Computed values

When BeO (P63mc) is measured, the band gap is 10.59 eV (ground-state structure, not zinc-blende; at Γ).
Task: estimate the HSE06@PBE result for wurtzite BeO.
Answer: calculated energy gap 9.29 eV

Task: estimate the MS2 result for BPO4 in P1.
Answer: calculated energy gap 6.01 eV

Task: estimate the revTPSS result for Hg2Cd2S3Se in P3m1 (-1.5% biaxial strain in the (11-20) plane).
Answer: calculated energy gap 0.00 eV

In experiments on unstrained NaF (NaCl structure, Fm-3m), the band gap is 11.6 eV.
Q: What does HSEsol give for rock-salt NaF in Fm3̄m, #225 ((111) biaxial strain, ε = +1.5%)?
A: The calculated energy gap is 8.24 eV.

Task: estimate the GW (G0W0 from PBE) result for Na₄SSe in P4/mmm, #123 (ε_biax = +2% in the (001) plane, all other strains zero).
Answer: calculated energy gap 3.76 eV

Task: estimate the PBE+D3(BJ) result for ZrBaTe₆ in Amm2, #38 ((001) biaxial strain, ε = +0.75%).
Answer: calculated energy gap 0.00 eV

Task: estimate the HSE06 result for CuKH₂O₂ in Pm, #6.
Answer: calculated energy gap 2.25 eV

Task: estimate the PBEsol result for Li2ScBiS4 in C2/m.
Answer: calculated energy gap 1.54 eV